Computed values

| Crystal | Space group | Case | experiment | Theory | Remark | Result |
|---|---|---|---|---|---|---|
| CuAu-ordered In₀.₅Ga₀.₅Sb | - | under biaxial strain of -3% in the (110) plane | unstrained In0.5Ga0.5Sb (alloy, F-43m): band gap 0.43 eV | HSEsol | doubtful: the step to a band edge, which was taken from another method's bands, may not hold here | calculated bandgap 0.0 eV |
| PbTi₂GeO₆ | P4mm, no. 99 | - | - | WC | - | formation energy -2.3 eV/atom |
| GeBiSbSe4 | I-4m2 | - | - | DFT (PBE) | - | formation energy -0.2 eV/atom |
| antimony(III) selenide | - | ultrathin sheet, +1% uniaxial strain along the shortest lattice vector | - | DFT (PBEsol) | - | CBM depth below vacuum 4.5 eV |
| Mo3ReS4Se4 | P3m1 | at 4 GPa | - | PBE+D3(BJ) | - | magnetic moment per atom 0.0 μB per atom |
| In2TeO | R-3m | - | - | SevenNet-0 (machine-learned potential) | - | wavenumber of the lowest-lying optical phonon at the Brillouin zone centre (negative if imaginary) -159.6 1/cm |
| Nd-La compound NdLa | R3̄m, no. 166 | under biaxial strain of +0.75% in the (0001) plane | - | DFT (PBE) | - | unit-cell parameter a 3.709 Å; c lattice constant 18.10 Å; crystallographic density D_x 6.540 g/cm³; mean nearest-neighbour distance 3.699 Å; minimum distance from La to its nearest neighbors 3.699 Å; maximum first-shell La–neighbour separation r_max 3.709 Å |
| lanthanum yttrium copper sulfide LaYCuS₄ | I4mm, no. 107 | at p = 20 GPa | - | DFT (LDA) | - | average DOS within approximately ±0.2 eV of the Fermi level 0.187 states/eV per atom |
| 3C-carborundum | - | - | - | DFT (PBEsol) | - | energy relative to the P3m1 phase 0.83 meV per atom |
| Sc₂SbFeO₆ | Cm, no. 8 | - | - | DFT (PBEsol) | - | largest atomic spin magnetic moment 3.764 Bohr magnetons |
| Al₂NP | R3m, no. 160 | under biaxial strain of +0.75% in the (0001) plane | - | CHGNet 0.3.0 (machine-learned potential) | doubtful: it relaxed to a cell whose proportions differ from the given one's by over 8% | volume per atom 15 Å³/atom |
| gallium indium phosphide Ga₂InP₃ | P3m1, no. 156 | under biaxial strain of -1.5% in the (0001) plane | - | GLLB-SC | - | hole eff. mass (directional harmonic avg.) 0.262 m₀ |
| Na-In-Sn compound Na₂InSn | F4̄3m, no. 216 | - | - | SevenNet-l3i5 (machine-learned potential) | without LO-TO splitting | highest phonon wavenumber at q = 0 (without LO–TO splitting) 135 1/cm |
| Pt₃PdGeSi₃ | Pm, no. 6 | - | - | PET-OMAD-S (machine-learned potential) | - | Voigt–Reuss–Hill shear modulus 61.23 GPa; Hill Young's modulus E_H 164.3 GPa |
| rock-salt tin monoarsenide | Fm3̄m, no. 225 | - | - | PET-OMAD-S (machine-learned potential) | - | volume per atom 23 Å³/atom |
| Ca-Co-Ag compound Ca₂CoAg | P4/mmm, no. 123 | - | - | LAK | doubtful: it includes the strain energy of another functional's geometry | formation energy 0.1 eV/atom |